1. bare TiN(100) slab, bis(ethylcyclopentadienyl)ruthenium adsorbed on a full inhibitor layer of CF3C2H4SH (bound by CF3C2H4SH → C3H4SF3* + ½ H2; 5.6 per nm²), 1.78 nm² of surface per supercell: transition-state theory on optB88-vdW//r²SCAN+rVV10 (remark: not checked against measurements; with estimated vibrations) Arrhenius activation energy of molecular desorption (250 °C) 0.82 eV, log10 of the rate constant of molecular desorption in s⁻¹ (150 °C) 8.4, log10 of the rate constant of molecular desorption in s⁻¹ (250 °C) 10.3, log10 of the rate constant of molecular desorption in s⁻¹ (350 °C) 11.6
2. amorphous SiO₂ with 4.1 OH per 100 Å² of surface, bis(ethylcyclopentadienyl)ruthenium adsorbed on a full inhibitor layer of benzoic acid (bound by PhCOOH + OH* → C7H5O2* + H2O; 3.4 per nm²), less one molecule per cell,, 1.45 nm² of surface per supercell: transition-state theory on HSE06-D3(BJ)//r²SCAN+rVV10 (remark: not checked against measurements; one patch of a glass that a learned potential made; the slab has a lower form; with estimated vibrations) Arrhenius activation energy of molecular desorption (250 °C) 1.15 eV, log10 of the rate constant of molecular desorption in s⁻¹ (150 °C) 4.6, log10 of the rate constant of molecular desorption in s⁻¹ (250 °C) 7.2, log10 of the rate constant of molecular desorption in s⁻¹ (350 °C) 9.0
3. bare Ru(0001) surface, reaction Ru(tmm)(CO)3 → Ru(tmm)(CO)2* + CO* (Ru(tmm)(CO)3 = tricarbonyl(trimethylenemethane)ruthenium) at a full inhibitor layer of 1,3-diisopropylimidazol-2-ylidene (bound by IiPr → C9H15N2* + ½ H2; 1.9 per nm²), less one molecule per cell,, at a gas pressure of 10 Pa, in a 1.57 nm² simulation cell: transition-state theory on optB88-vdW//r²SCAN+rVV10 (remark: not checked against measurements; a higher saddle may lie on the way; the product can fall back, so it assumes a further step that takes 1 s; with estimated vibrations) log10 of the net rate per site in s⁻¹, ignoring competing reactions (150 °C) 3.7, log10 of the net rate per site in s⁻¹, ignoring competing reactions (250 °C) 3.1, log10 of the net rate per site in s⁻¹, ignoring competing reactions (350 °C) 2.6
4. bare Cu(111) surface, (cyclopentadienyl)trimethoxohafnium adsorbed on a full inhibitor layer of acetylacetone (enol) (bound by Hacac → C5H7O2* + ½ H2; 2.7 per nm²), less one molecule per cell,, at a gas pressure of 10 Pa, in a 1.48 nm² simulation cell: transition-state theory on rev-vdW-DF2//r²SCAN+rVV10 (remark: not checked against measurements; the inhibitors move aside, over an unknown barrier; with estimated vibrations) log10 of the equilibrium fractional coverage by the intact molecule, ignoring reactions (250 °C) -12.8
5. aminated m-HfO₂(001) (3.8 μ-NH₂ and 3.8 μ-OH per nm²), MoOCl4 adsorbed, at a gas pressure of 10 Pa, in a 1.06 nm² simulation cell: transition-state theory on optB88-vdW//r²SCAN+rVV10 (remark: not checked against measurements; the slab has a lower form) log10 of the equilibrium fractional coverage by the intact molecule, ignoring reactions (250 °C) -4.0
6. amorphous Si3N4 with 4.3 NH2 and 4.3 NH per nm², carrying the product of N-H* + Ru(dmpd)2 → N-Ru(dmpd)* + Hdmpd, reaction Ru(dmpd)* + H2 → RuH* + Hdmpd, 1.16 nm² of surface per supercell: HSE06-D3(BJ)//r²SCAN+rVV10 (remark: not checked against measurements; its edge-sharing tetrahedra may be unusually reactive; one patch of a glass that a learned potential made; the precursor's own reaction is doubtful; the slab has a lower form) reaction energy (from the separated reactants to the adsorbed products) 0.34 eV, reaction energy (from the separated reactants to the separated products) 2.24 eV, desorption energy of the gaseous product 1.90 eV
7. amorphous TiO₂ (4.1 OH per nm²) that has undergone O-H* + MoOCl₄ → O-MoOCl₃* + HCl, reaction MoOCl3* + H2 → MoHOCl2* + HCl, 1.46 nm² of surface per supercell: HSE06-D3(BJ)//r²SCAN+rVV10 (remark: not checked against measurements; an unconfirmed saddle; one patch of a glass that a learned potential made) activation barrier (from the adsorbed state) 0.70 eV, transition-state energy (relative to the separated reactants) 0.62 eV
8. bare W(110), reaction [C4H9S]* + Hf(OiPr)4 → OiPr* + [C4H9S]Hf(OiPr)3 (Hf(OiPr)4 = tetraisopropoxohafnium) at a full inhibitor layer of butanethiol (bound by BuSH → C4H9S* + ½ H2; 6.1 per nm²), less one molecule per cell,, 1.48 nm² cell, gas at 10 Pa: transition-state theory on optB88-vdW//r²SCAN+rVV10 (remark: not checked against measurements; from a constrained structure, not a true saddle; the final products' energy is unknown; the reference layer relaxed to a lower form; with estimated vibrations) log10 of the net rate per site in s⁻¹, ignoring competing reactions (150 °C) -72.0, log10 of the net rate per site in s⁻¹, ignoring competing reactions (250 °C) -59.3, log10 of the net rate per site in s⁻¹, ignoring competing reactions (350 °C) -50.7
9. θ-TaN(0001) bearing a full NH overlayer in the N sites of the following layer, reaction N-H* + MoO2Cl2 → N-MoO2Cl* + HCl, at a gas pressure of 10 Pa, in a 0.89 nm² simulation cell: transition-state theory on rev-vdW-DF2//r²SCAN+rVV10 (remark: this method missed its lab check on sticking probabilities; a structure isn't fully relaxed; crowded by its periodic images; its electronic state is in doubt; the adsorbed molecule is an ion; with estimated vibrations) log10 of the net rate per site in s⁻¹, ignoring competing reactions (150 °C) -4.4, log10 of the net rate per site in s⁻¹, ignoring competing reactions (250 °C) -3.6, log10 of the net rate per site in s⁻¹, ignoring competing reactions (350 °C) -3.1, log10 of the net rate per site in s⁻¹, ignoring competing reactions (450 °C) -2.7
10. amorphous Al₂O₃ with 7.2 OH per 100 Å² of surface, reaction C6H12BO3* + H* → C6H13BO3 at a full inhibitor layer of pinacolborane (bound by HBpin + H* → BC6H12O2* + H2; 2.7 per nm²), 1.11 nm² of surface per supercell: transition-state theory on r²SCAN+rVV10 (remark: this method missed its lab check on layers' densities and losses; one patch of a glass that a learned potential made; the slab has a lower form) log10 of the rate constant of desorption of the gaseous product in s⁻¹ (250 °C) 10.3
11. native oxide of Co metal (wurtzite CoO(0001) model, 5.7 bridging OH groups per nm²), reaction O-H* + Ru(cymene)(chd) → O-Ru(cymene)(chd·H)* (Ru(cymene)(chd) = (1,3-cyclohexadiene)(p-cymene)ruthenium), 1.40 nm² of surface per supercell: r²SCAN+rVV10 (remark: not checked against measurements) reaction energy (from the separated reactants to the adsorbed products) -0.95 eV
12. (2×1) oxygen-covered Mo(110) surface (½ ML in threefold sites), reaction RuCp2 → C10H9Ru* + H* (by C-H scission, with the H going to the surface's O; RuCp2 = bis(cyclopentadienyl)ruthenium), at a gas pressure of 10 Pa, in a 1.12 nm² simulation cell: transition-state theory on rev-vdW-DF2//r²SCAN+rVV10 (remark: this method missed its lab check on sticking probabilities; the product can fall back, so it assumes a further step that takes 1 s; with estimated vibrations) log10 of the net rate per site in s⁻¹, ignoring competing reactions (150 °C) -8.5, log10 of the net rate per site in s⁻¹, ignoring competing reactions (250 °C) -9.4, log10 of the net rate per site in s⁻¹, ignoring competing reactions (350 °C) -10.0, log10 of the net rate per site in s⁻¹, ignoring competing reactions (450 °C) -10.4
13. hydroxylated m-ZrO₂(-111) with 4.5 bridging OH/nm², reaction O-H* + Zr(NMe2)4 → O-Zr(NMe2)3* + HNMe2 (Zr(NMe2)4 = tetrakis(dimethylamido)zirconium) at a full inhibitor layer of acetylacetone (enol) (bound by Hacac + OH* → C5H7O2* + H2O; 3.0 per nm²), at a gas pressure of 10 Pa, in a 1.33 nm² simulation cell: transition-state theory on rev-vdW-DF2//r²SCAN+rVV10 (remark: not checked against measurements; the inhibitors move aside, over an unknown barrier; with estimated vibrations) Arrhenius activation energy of the reaction from the adsorbed state (250 °C) 2.78 eV, log10 of the rate constant of the reaction from the adsorbed state in s⁻¹ (250 °C) -19.9, log10 of the reaction probability per collision (250 °C) -35.4
14. amorphous MoO3 with 4.1 OH per nm² (a model of molybdenum's native oxide), carrying the product of Mo(MeCp)(CO)2(NO) → Mo(MeCp)(CO)(NO)* + CO, reaction Mo(MeCp)(CO)(NO)* + H2 → MoH(CO)(NO)* + MeCpH, 1.46 nm² cell: r²SCAN+rVV10 (remark: not checked against measurements; a higher saddle may lie on the way; a lower path may exist; a spin crossing wasn't calculated; one patch of a glass that a learned potential made; the precursor's own reaction is doubtful) activation barrier (from the adsorbed state) 1.68 eV, transition-state energy (relative to the separated reactants) 1.58 eV
15. a-WO₃ surface (4.1 OH nm⁻²) representing the native oxide of tungsten, reaction C4H10O3P* + H* → C4H10 + HO3P* at a full inhibitor layer of butylphosphonic acid (bound by BuPO3H2 + OH* → PC4H10O3* + H2O; 1.4 per nm²), 1.46 nm² of surface per supercell: transition-state theory on HSE06-D3(BJ)//r²SCAN+rVV10 (remark: r2SCAN+rVV10 missed its lab check on layers' densities and losses; a lower path may exist; one patch of a glass that a learned potential made; other bonds change too; with estimated vibrations) log10 of the net rate per site in s⁻¹, ignoring competing reactions (150 °C) -20.2, log10 of the net rate per site in s⁻¹, ignoring competing reactions (250 °C) -13.8, log10 of the net rate per site in s⁻¹, ignoring competing reactions (350 °C) -9.5, log10 of the net rate per site in s⁻¹, ignoring competing reactions (450 °C) -6.4
16. bare Mo(110) versus amorphous SiO2 with 4.1 OH per nm², initial uptake of (2,4-dimethylpentadienyl)(ethylcyclopentadienyl)ruthenium with no inhibitor, precursor at 10 Pa: transition-state theory on rev-vdW-DF2//r²SCAN+rVV10 (no better than guessing on published processes) (remark: this method missed its lab check on sticking probabilities; first steps on ideal surfaces, not a film's selectivity; one patch of a glass that a learned potential made; the slab has a lower form; this approach missed its lab check on selectivity; uptake on Mo(110) may be too high; uptake on SiO2 is rough) log10 of the uptake rate on Mo(110) over that on SiO2 (250 °C) 8.1, log10 of the uptake rate on Mo(110) over that on SiO2 (350 °C) 6.6
17. disordered RuO2 layer on Ru(0001), with 3.8 OH per nm² (a model of ruthenium's native oxide), carrying the product of O-H* + MoOF4 → O-MoOF3* + HF, reaction MoOF3* + H2 → MoHOF2* + HF, 1.57 nm² of surface per supercell: r²SCAN+rVV10 (remark: one patch of a glass that a learned potential made) length of the new Mo-H bond in the product 1.70 Å
18. bare Co(0001) surface, reaction Mo(NtBu)2(NMe2)2 → C12H29MoN4* + H* (by C-H scission; Mo(NtBu)2(NMe2)2 = bis(tert-butylimido)bis(dimethylamido)molybdenum), 1.47 nm² of surface per supercell: rev-vdW-DF2//r²SCAN+rVV10 (remark: not checked against measurements) reaction energy (from the separated reactants to the adsorbed products) -2.27 eV
19. Si(100)-(2×1), with one H on each dimer atom, carrying the product of Si-H* + Ru(C6H6)(chd) → Si-Ru(C6H6)(chd·H)*, reaction Ru(C6H6)(chd·H)* + H2 → Ru(chd·H)(H2)* + C6H6 (with the co-reactant's H-H bond parted), 1.18 nm² cell, gas at 10 Pa: transition-state theory on HSE06-D3(BJ)//r²SCAN+rVV10 (remark: not checked against measurements; a higher saddle may lie on the way; a lower path may exist; with estimated vibrations) Arrhenius activation energy of the reaction from the adsorbed state (250 °C) 1.00 eV, log10 of the rate constant of the reaction from the adsorbed state in s⁻¹ (250 °C) 1.8, log10 of the reaction probability per collision (250 °C) -10.4